Simulation summary

formula  system  method  remark  isotropic hyperfine coupling constant of ¹⁷⁷Hf [MHz]  ¹⁷⁷Hf dipolar HFC A_dip (A∥ = A_iso + 2A_dip) [MHz]
m-hafnium oxide  In–Cu complex (In_{Hf}–Cu_{i}), charge +1, spin 1/2, about C1 symmetry, nucleus: Hf with 7 O at 2.05 to 2.22 Å and 1 Cu at 2.58 Å, 2.58 Å from the atom with the most spin  DD-PBE0 on HSE06 geometries  hardly checked against measurements for such a metal; the isotropic part lacks core polarization  -5.16  -0.29